According to r²SCAN+rVV10, the TaN/o-Hf₀.₅Zr₀.₅O₂/TaN stack in short circuit ((001)-oriented Pca2_1 film, Ta-terminated (111) electrodes) (8 cation planes thick, ordered alloy, rock-salt TaN strained to fit the film, abrupt single-domain model, polarization counted from cubic fluorite, with 1/2 N added for each outermost cation at its top interface, polarized toward the top interface, at the interface that the polarization points toward) (remark: not checked against measurements; an electrode reconstructed; the film became distorted at an interface; the film reconstructed here) has an areal density of contacts from the film's Zr to the electrode's Ta of 13.9 per nm², a shortest length of contacts from the film's Zr to the electrode's Ta of 2.97 Å, a mean length of contacts from the film's Zr to the electrode's Ta of 3.55 Å, an areal density of contacts from the film's Hf to the electrode's Ta of 11.4 per nm², a shortest length of contacts from the film's Hf to the electrode's Ta of 3.04 Å and a mean length of contacts from the film's Hf to the electrode's Ta of 3.30 Å.